DFT results

ordered Sn0.5Ge0.2Si0.3 (Imm2, orthorhombic), neutral Sn antisite on the Ge site (site 2 of 2), 30-atom host supercell by GGA-PBEsol -> density of states N(E) averaged over approximately EF ± 0.4 eV 0.137 states/eV per atom
(100) MgSnFeF6 surface (C2, monoclinic), 10.5-Å-thick slab by GGA-PBEsol -> maximum spin magnetic moment on a single atom 3.426 μ_B
Mo3Cr (P4/mmm, tetragonal) by PET-OMat-S (machine-learned potential) -> shear modulus (VRH average) 102.2 GPa, VRH-averaged elastic modulus E 268.2 GPa, elastic constant C11 417.7 GPa, elastic constant C12 144.3 GPa, elastic constant C13 149.0 GPa, elastic constant C33 422.4 GPa
(010) Al2BAs3 surface (Imm2, orthorhombic), 5.7-Å-thick slab by LAK -> theoretical lowest direct band-gap energy E_dir 0.707 eV
Pd2AgAuSb8 (I4/mmm, tetragonal) by rMS-RPBEl -> density of states N(E) averaged over approximately EF ± 0.4 eV 0.400 states/eV per atom
(11-20) ordered Hg0.25Zn0.75S surface (P3m1, trigonal), 5.8-Å-thick slab by r²SCAN -> surface formation energy 0.4 J/m²
MgHg2Te3 (Imm2, orthorhombic) by PET-MAD-S 1.6+D3(BJ) (machine-learned potential) -> formation energy per atom -0.5 eV/atom
PbS (P21/m, monoclinic), Al incorporated on the Pb sublattice (6-fold site), substituted fraction x = 1/16 by SevenNet-0 (machine-learned potential) -> ΔE_sub -1.2 eV
Ga5NP3As (R3m, rhombohedral) by PET-OMAD-S+D3(BJ) (machine-learned potential) -> V/N 18 Å^3/atom
ZrCu2In, (110) film, about 9 Å thick, with Au for the outermost Cu by LDA (VWN) -> density of states N(E) averaged over approximately EF ± 0.2 eV 0.604 states/eV per atom
LaY3Ni8 (Cm) by r2SCAN+rVV10 -> density of states N(E) averaged over approximately EF ± 0.4 eV 0.622 states/eV per atom
Au5Zn2Al2 (C2/m) by r²SCAN -> lattice parameter a 13.21 angstrom, cell parameter along the b axis 4.383 angstrom, c-axis lattice parameter 5.399 angstrom, D_calc 12.93 g/cm3, mean nearest-neighbour (NN) spacing 2.659 angstrom, angle between the a and c axes of the conventional cell 105.9 deg